Task: estimate the HSE06 hybrid DFT result for monoclinic Li₅MoO₅ (space group C2/m, #12).
Answer: calculated least direct gap 1.67 eV

Task: estimate the HSE06 hybrid DFT result for monoclinic C₁₃H₁₃OP (space group Pc, #7).
Answer: calculated least direct gap 4.67 eV and calculated band gap with spin-orbit coupling 4.64 eV

Q: What does HSE06 hybrid DFT give for monoclinic TiV₂S₄ (space group C2/m, #12)?
A: The calculated least direct gap is 0.88 eV.

Task: estimate the HSE06 hybrid DFT result for triclinic C₁₁H₁₀BF₂IN₂ (space group P1̄, #2).
Answer: calculated least direct gap 2.38 eV, calculated band gap with spin-orbit coupling 2.34 eV and calculated least direct gap with spin-orbit coupling 2.37 eV